Computed values

Calculations on Mn2Fe5Al(100) (space group I4/mmm) (d_slab = 5.8 Å) with r²SCAN (remark: doubtful) yield a work function of 4.62 eV.

With GGA-PBEsol, we obtain for SrCu3(11-20) (space group P63/mmc) (d_slab = 10.4 Å) a work function of 3.40 eV.

Calculations on Ni3Ge4(001) (space group C2/m) (d_slab = 9.3 Å) with LDA yield a work function of 4.44 eV.

With LDA, we obtain for the (100) surface of MgMnSi (space group P4/nmm) (7.6 Å film) a work function of 4.34 eV.

Calculations on the (100) surface of CaRh2Al2 (space group P4/mbm) (3.7 Å film) with WC yield a work function of 3.88 eV.

With r²SCAN, we obtain for MgZr3Pt2PdIn2(010) (space group Amm2) (d_slab = 19.6 Å) a work function of 4.08 eV.

With HSE06, we obtain for a (100)-cut slab of Zr2PdH2 (roughly 8 Å in thickness, outermost H sites occupied by O) a work function of 3.61 eV.

Calculations on the (110) surface of LaAuCuGa2 (space group P4/nmm) (8.7 Å film) with r²SCAN+rVV10 yield a work function of 3.96 eV.

Calculations on Y4Al2O(100) (space group I4/mmm) (d_slab = 4.5 Å) with SOGGA yield a work function of 2.75 eV.

Calculations on the (11-20) surface of Ca5Mg (space group P-6m2) (3.8 Å film) with GGA-PBEsol yield a work function of 2.80 eV.

With HSE12s+SOC, we obtain for a (110)-cut slab of BaSr2Zn (≈8-Å-thick layer with the outermost Ba substituted by La, indices in the ordered crystal's lattice basis) a work function of 2.70 eV.

With GGA-PBEsol, we obtain for the (100) surface of U2Fe2Sn (space group P4/mbm) (10.8 Å film) a work function of 3.51 eV.